Simulation summary

Crystal	Symmetry	Case	Method	Remark	Result	observed
zinc blende CSn	F-43m	-	MACE-MPA-0+D3(BJ) (machine-learned potential)	-	bulk modulus 161 GPa	-
C2VZr	P4/mmm	C-site P (next to 4 V and 2 Zr), 1 out of 16	LDA	-	density of states within about 0.4 eV of the Fermi energy 0.416 states/eV per atom	-
(010)-oriented brookite O2Ti surface	-	film thickness 4.6 Å	HSE06	-	ionization potential 9.2 eV	O2Ti (anatase, I41/amd): ionisation energy = 7.3 eV (valence band maximum relative to vacuum)
GaAlS3	Cm	(010) surface, 5.4 Å film	PBE+D3(BJ)	doubtful: it includes the strain energy of another functional's geometry	surface energy γ 0.5 J m⁻²	-
(100)-oriented Ge2PdRu surface	P21	film thickness 4.9 Å	PBEsol	-	E_vac − E_CBM 4.5 eV	-
(110)-oriented B2 HfRu surface	-	film thickness 13.6 Å	revPBE	-	density of states within about 0.2 eV of the Fermi energy 0.529 states/eV per atom	-
ScCrO3	R3c	neutral Sc-on-Cr antisite, 40-atom cell	PBE	-	average displacement of first-nearest-neighbor atoms away from the defect site 0.066 Å; displacement d_max of the most displaced host atom 0.083 Å	-
(010)-oriented Ge4NbTi surface	Amm2	film thickness 5.6 Å	r2SCAN	-	density of states within about 0.2 eV of the Fermi energy 0.733 states/eV per atom	-
(100)-oriented P2W surface	C2/m	film thickness 14.9 Å	PBE	-	surface energy γ 1.5 J m⁻²	-
Hf3S3Se5Zr	-	two-dimensional crystal	rev-vdW-DF2	-	E_vac − E_CBM 5.4 eV	-
La2O6ScY	Pm	-	MACE-MPA-0 (machine-learned potential)	doubtful: the cell and its end members may not have kept one structure	ΔE_mix vs. P21/m LaYO3 and P21/m LaScO3 31.42 meV per atom	-
BiSb3Te6	Cm	neutral Bi-on-Sb antisite defect (site 3 of 3), 30-atom simulation cell, with respect to the elemental phases	PBE+D4	-	defect formation energy -0.3 eV	-
FeNi2	I4/mmm	(001) surface, 21.2 Å film	MEAM (force field)	-	surface energy γ 2.1 J m⁻²	-
MoS2Se2W	P3m1	W-site Bi, 1 out of 4	PBE+D3(BJ)	-	unit cell dimension a 3.326 Å; lattice parameter c 12.22 Å; doped-site bond distance d_avg, averaged over the 6 nearest neighbours 2.687 Å; lattice volume change on a per-atom basis 4.311 %	-
(11-20)-oriented BInP2 surface	R3m	film thickness 5.4 Å	PBEsol	-	avg. NN distance r_NN 2.071 Å; slab thickness d between the centres of the outermost atoms 4.339 Å; minimum distance between any two atoms 1.903 Å	-
BiC2GaTi4	P-6m2	neutral Ga-on-C antisite defect, 32-atom simulation cell	PBE	-	average displacement of first-nearest-neighbor atoms away from the defect site 0.236 Å; displacement d_max of the most displaced host atom 0.246 Å	-
(100)-oriented Ge2Ni2Y surface	I4/mmm	film thickness 8.1 Å	r2SCAN	-	density of states within about 0.2 eV of the Fermi energy 0.628 states/eV per atom	-
MgSe2Zn	R-3m	Se-site Br, 1 out of 26	PBEsol	doubtful	substitution energy -0.7 eV	-
low quartz (O2Si)	-	(0001) facet, film thickness 5.5 Å	BKS (force field)	-	surface energy γ 3.6 J m⁻²	O2Si (quartz, P3121): mean surface energy = 0.78 J/m² (powder)
(11-20)-oriented AsBGaSb surface	R3m	film thickness 5.7 Å	PBE+D3(BJ)	doubtful: it includes the strain energy of another functional's geometry	surface energy γ 1.0 J m⁻²	-
Ge4MnNb	C2/m	-	MACE-MPA-0 (machine-learned potential)	-	formation energy per atom -0.1 eV/atom	-
Hf3Zr2N5	Immm	-	PBEsol	-	density of states within about 0.4 eV of the Fermi energy 0.305 states/eV per atom	-
CHf4N5Zr2	Cm	-	PET-OMat-S (machine-learned potential)	-	volume per atom 12 Å3/atom	-
(001)-oriented rock salt NTi surface	-	film thickness 8.4 Å	PBEsol	-	WF 2.8 eV	NTi (Fm-3m): work function = 4.6 eV